Computed values

## Ti3Fe4Ga in #123
DFT-PBEsol results
remark: doubtful: two programs disagree under PBEsol
refractive index at 589 nm: 4.721
optical constant k at λ = 589 nm: 3.957
optical constant k at λ = 193 nm: 2.377

## Pb3Hg3S2Te4 in #99
DFT-PBEsol results
remark: doubtful: two programs disagree under PBEsol
refractive index at 589 nm: 3.349
optical constant k at λ = 589 nm: 3.742

## ordered AlZrTe0.5Se0.5 in #99, +2% equibiaxial strain in (110)
OFR2 results
remark: doubtful
refractive index at 589 nm: 2.703

## Sr2FeZnO6 in #225
DFT-PBEsol results
remark: doubtful: two programs disagree under PBEsol
refractive index at 589 nm: 2.873